DFT results

According to r²SCAN, NbIr3 [Pm-3m] (+3% uniaxial strain along [111], other dimensions held) has a mean distance to the nearest neighbour of 2.757 Å, a shortest distance from Nb to its first shell of neighbours of 2.757 Å and a longest distance from Nb to its first shell of neighbours of 2.813 Å.